* Al3Zr (#139), substitutional Co on the Al site (Co_Al), the 4d Al site, D023 structure: GGA-PBEsol (remark: not checked against measurements; it's magnetic in only some functionals) formation energy relative to the most stable Co site in the extreme Al-rich limit, where a native defect has zero formation energy 1.32 eV, formation energy relative to the most stable Co site in the extreme Zr-rich limit, where a native defect has zero formation energy 0.29 eV, formation energy relative to the most stable Co site, at the midpoint of the chemical potential range 0.29 eV
* NiSi2 (#225), substitutional Co on the Si site (Co_Si): RPBE (remark: not checked against measurements; the real crystal may never be dilute in its defects; its electronic state is unsure) formation energy relative to the most stable Co site in the extreme Ni-rich limit, where a native defect has zero formation energy 1.09 eV, formation energy relative to the most stable Co site in the extreme Si-rich limit, where a native defect has zero formation energy 3.06 eV, formation energy relative to the most stable Co site, at the midpoint of the chemical potential range 2.07 eV
* RhAl (#221), substitutional Co on the Al site (Co_Al): r²SCAN (remark: not checked against measurements) formation energy relative to the most stable Co site in the extreme Rh-rich limit, where a native defect has zero formation energy 0.00 eV, formation energy relative to the most stable Co site in the extreme Al-rich limit, where a native defect has zero formation energy 2.22 eV, formation energy relative to the most stable Co site, at the midpoint of the chemical potential range 0.59 eV
* TaSi2 (#180), substitutional Co on the Ta site (Co_Ta): r²SCAN (remark: not checked against measurements; it's magnetic in only some functionals) formation energy relative to the most stable Co site in the extreme Ta-rich limit, where a native defect has zero formation energy 3.27 eV, formation energy relative to the most stable Co site in the extreme Si-rich limit, where a native defect has zero formation energy 0.00 eV, formation energy relative to the most stable Co site, at the midpoint of the chemical potential range 0.15 eV